Simulation summary

r²SCAN predicts that hexagonal ScTlS2 (space group P6_3/mmc) has a calculated minimum direct energy gap of 1.984 eV.
GGA-PBE predicts that hexagonal MgGa2SiO6 (space group P-6m2) has a lattice parameter a of 3.186 angstrom, a unit-cell parameter c of 11.88 angstrom, a mass per unit volume of 4.576 g/cm^3, an average nearest-neighbor distance ⟨d_NN⟩ of 1.835 angstrom, a shortest Ga nearest-neighbour distance of 1.947 angstrom and a longest Ga–neighbour distance in the first coordination sphere of 1.947 angstrom.
GGA-PBEsol gives trigonal LaYO3 (lanthanum yttriate) (space group P3m1) (+1.5% [0001] uniaxial strain) (remark: doubtful) a longest La–neighbour distance in the first coordination sphere of 2.594 angstrom.
SevenNet-0 (machine-learned potential) predicts that tetragonal MgGaAlSe4 (space group I-4) has a Voigt–Reuss–Hill shear modulus of 17.94 GPa, an isotropic Young's modulus in the Voigt–Reuss–Hill (VRH) scheme of 45.81 GPa, a c11 of 48.33 GPa, a c12 of 24.50 GPa, a c13 of 27.78 GPa and a c33 of 51.08 GPa.
GGA-PBEsol predicts that GeSiN2O (space group Cc) has an E_f of -1.22 eV per atom.
DFT-LDA gives a two-dimensional (2D) nanosheet of ordered TiS1.5Se0.5 an electron affinity (EA) of 6.09 eV.
SevenNet-l3i5 (machine-learned potential) predicts that In2Ga3AlSb6 (space group Cm) (+1.2% shear strain between [010] and [100]) has an elastic strain energy of 0.233 meV/atom and a shear stress of 0.196 GPa.
rSCAN predicts that monoclinic ordered InP0.75As0.25 (space group Cm) (+1.5% (001) biaxial strain, out-of-plane dimension fixed) has a hole effective mass (harmonic mean over directions) of 0.133 m_0, an elastic strain energy of 5.055 meV/atom and a mean biaxial stress (tension positive) of 2.090 GPa.
DFT-LDA gives orthorhombic P (elemental phosphorus) (space group Cmce) ((010) plane strained biaxially by +1%) a lowest optical-branch frequency at the BZ center (negative for an imaginary mode) of 91.97 cm^-1.
vdW-DF-cx gives Sc2InGaSe6 (space group R3) an E_f of -1.11 eV per atom.
GGA-PBE predicts that orthorhombic ordered Cs0.5Li0.5TaO3 (space group Amm2) has a mass per unit volume of 7.256 g/cm^3, an average nearest-neighbor distance ⟨d_NN⟩ of 2.016 angstrom, a lattice parameter a of 7.982 angstrom, a unit-cell edge length b of 5.783 angstrom, a unit-cell parameter c of 5.927 angstrom and a mean Cs-site bond distance (CN = 7) of 2.913 angstrom.
DFT-LDA predicts that Mg4TeSe3 (space group R3m) has a hole effective mass (harmonic mean over directions) of 0.446 m_0.